With TM, we obtain for a Zn substitutional on Ge (Zn_Ge) in Zr3PdAl3Ge2 (P31m) (sublattice concentration 1/6) (remark: doubtful: it includes the strain energy of another functional's geometry) an energy of substitution of 0.60 eV.
Calculations on Sb substituting for P (next to 4 N) in P4N6O (Pnnm) (1 in 16) with DFT-r2SCAN (remark: doubtful) yield an energy of substitution of 4.43 eV.
Calculations on an As substitutional on Si (As_Si) (site 1 of 7) in SnSi13 (Imm2) (sublattice concentration 1/26) with r2SCAN+SOC (remark: doubtful: it includes the strain energy of another functional's geometry) yield an energy of substitution of 0.49 eV.
Calculations on a Pt substitutional on B (Pt_B) in zincblende BP (F-43m) (sublattice concentration 1/27) with DFT-HSE06 (remark: doubtful: it includes the strain energy of another functional's geometry) yield an energy of substitution of 3.66 eV.
Calculations on an In substitutional on Nb (In_Nb) in NbS (P-3m1) (sublattice concentration 1/18) with DFT-r2SCAN yield an energy of substitution of 2.60 eV.
With r2SCAN+rVV10, we obtain for a Na substitutional on In (Na_In) (6-fold site) in Pt2In3 (P-3m1) (sublattice concentration 1/18) (remark: doubtful) an energy of substitution of 0.40 eV.
With DFT-HSE06, we obtain for a Se substitutional on Si (Se_Si) (site 1 of 2) in alpha-Si3N4 (sublattice concentration 1/12) (remark: doubtful: it includes the strain energy of another functional's geometry) an energy of substitution of 8.37 eV.
With r2SCAN+SOC, we obtain for an Al substitutional on Zn (Al_Zn) in Zr3Pt2PdZn3 (P31m) (sublattice concentration 1/9) (remark: doubtful: it includes the strain energy of another functional's geometry) an energy of substitution of -0.70 eV.
Calculations on N substituting for P in Sc2PAs (R-3m) (1 in 13) with optPBE-vdW (remark: doubtful: it includes the strain energy of another functional's geometry) yield an energy of substitution of 0.62 eV.
Calculations on an Ag substitutional on Au (Ag_Au) (next to 4 Al, 1 Au and 5 Mn) in Mn2Au3Al (P4mm) (sublattice concentration 1/12) with r2SCAN+rVV10 (remark: doubtful: it includes the strain energy of another functional's geometry) yield an energy of substitution of 0.77 eV.
With DFT-r2SCAN, we obtain for a Mo substitutional on Fe (Mo_Fe) in CaFe6Ge6 (P6/mmm) (sublattice concentration 1/18) (remark: doubtful: it includes the strain energy of another functional's geometry) an energy of substitution of -0.32 eV.
Calculations on a P substitutional on S (P_S) in Ag2HgGeS4 (I-42m) (sublattice concentration 1/16) with DFT-r2SCAN yield an energy of substitution of 1.29 eV.